[r2SCAN meta-GGA] cubic silicon (Fd3̄m), substitutional Be on the Si site at the 30° Shockley partial dislocation, Burgers vector 1/6⟨112⟩, line along ⟨110⟩, glide plane (111), core structure: glide set, with its core atoms paired along the line, one defect per 15.4 Å of line: distance from Be to its nearest atom (at the core, charge -1) = 2.25 Å, Löwdin charge of Be (at the core, charge -1) = 1.34 e, Hirshfeld moment of Be (at the core, charge -1) = 0.12 μB, distance of its best site from the core's centre (charge -1) = 2.0 Å, excess Voronoi volume of its best site in the clean core (charge -1) = 8.2 %